| Crystal | Space group | Case | Theory | Remark | Vibrational energy ħω of Cl in the fixed host (lower of two modes across the path) [meV] | Vibrational energy ħω of Cl in the fixed host (higher of two modes across the path) [meV] |
|---|---|---|---|---|---|---|
| tetragonal TiAl | P4/mmm | diffusion of interstitial Cl, at the highest saddle for diffusion in three dimensions, Cl next to 3 Al and 3 Ti, host Al/Ti displaced off the lattice sites | DFT (r2SCAN) | run without spin, though r2SCAN would give the crystal moments | 24 | 58 |